| crystal | symmetry | functional | remark | magnetic moment [μB per atom] |
|---|---|---|---|---|
| NdNiC | P42/mmc | r2SCAN meta-GGA | 4f moments left out | 0.00 |